Compound, Case, Functional, Remark, Result
amorphous HfO2 with 6.7 OH per nm², "reaction O-H* + Hf(MeCp)2Me(OMe) → O-Hf(MeCp)2(OMe)* + CH4 (Hf(MeCp)2Me(OMe) = methoxo(methyl)bis(methylcyclopentadienyl)hafnium) at a full inhibitor layer of ethanol (bound by EtOH + OH* → C2H5O* + H2O; 5.9 per nm²), 1.19 nm² cell", r2SCAN+rVV10, "a surface atom is drawn up, over an unknown barrier; an unconfirmed saddle; one patch of a glass that a learned potential made", Bader charge of the reacting O atom at the transition state -1.30 e; Bader charge of the reacting H atom at the transition state 0.47 e; Bader charge of the reacting Hf atom at the transition state 2.38 e; Bader charge of the reacting C atom at the transition state -0.44 e
amorphous SiO2 surface with an OH density of 4.1 nm⁻², "reaction O-[C10H23Si]* + MoCl5 → O-MoCl4* + [C10H23Si]Cl at a full inhibitor layer of (dimethylamino)dimethyl(octyl)silane (bound by SiMe2(nOct)(NMe2) + H* → SiC10H23* + C2H7N; 2.8 per nm²), less one molecule per cell,, 1.45 nm² slab cell, gas phase at 10 Pa", transition-state theory on r2SCAN+rVV10, not checked against measurements; one patch of a glass that a learned potential made; the reference layer relaxed to a lower form; the slab has a lower form; with estimated vibrations, log10 of the prefactor of the reaction from the adsorbed state in s⁻¹ (400 °C) 10.6; log10 of the rate constant of the reaction from the adsorbed state in s⁻¹ (400 °C) -10.1
TiN(111) + 1 ML O (next-layer N sites) + 1/3 ML H (on O), "reaction O-H* + Hf(OtBu)4 → O-Hf(OtBu)3* + tBuOH (Hf(OtBu)4 = tetrakis(tert-butoxo)hafnium), 1.62 nm² slab cell, gas phase at 10 Pa", transition-state theory on rev-vdW-DF2//r2SCAN+rVV10, "this method missed its lab check on sticking probabilities; a lower, reacted state exists; no saddle was found", log10 of the reaction probability per collision (250 °C) -1.8
(2×2)-O/Ru(0001) with 1/4 ML of O at hcp sites, "MoO2Cl2 adsorbed on a full inhibitor layer of (dimethylamino)trimethylsilane (bound by SiMe3(NMe2) → SiC3H9* + C2H6N*; 1.1 per nm²), supercell area of 1.76 nm²", r2SCAN+rVV10, "the inhibitors move aside, over an unknown barrier", shortest distance from the molecule's Cl to the surface's Ru 2.44 Å; shortest distance from the molecule's Mo to the surface's Ru 2.70 Å; shortest distance from the molecule's Mo to the surface's O 2.06 Å; height of the precursor's Mo above the undisturbed layer's top heavy atom -1.5 Å; net Bader charge of the adsorbed molecule -0.73 e